Q: What does HSE06 give for the Mg-vacancy pair (Mg_{Si}–V_{Si}) in 4H-silicon carbide (4H polytype, charge +1, spin 3/2, on the quasi-cubic site of Si and the quasi-cubic site of Si, about C1 symmetry, nucleus: C with 3 Si at 1.84 to 1.86 Å, with the most spin, mean of 2 alike) (remark: a state with opposed spins is lower; the ground state is unsure)?
A: The ¹³C hyperfine tensor eigenvalue with the smallest absolute value is 14.9 MHz, the middle principal component of the carbon-13 HFC tensor (ordered by magnitude) is 15.2 MHz, the largest-magnitude principal component of the carbon-13 HFC tensor is 77.9 MHz and the core contribution to A_iso(¹³C) is -24.0 MHz.

Q: What does HSE06 give for substitutional Mg in carbon (C) (Fd3̄m, no. 227) (charge 0, spin 1, about C3v symmetry, nucleus: C with 3 C at 1.48 to 1.49 Å and 1 Mg at 1.86 Å, with the most spin, mean of 3 alike)?
A: The ¹³C hyperfine tensor eigenvalue with the smallest absolute value is 5.23 MHz, the middle principal component of the carbon-13 HFC tensor (ordered by magnitude) is 5.75 MHz, the largest-magnitude principal component of the carbon-13 HFC tensor is 83.3 MHz and the core contribution to A_iso(¹³C) is -30.6 MHz.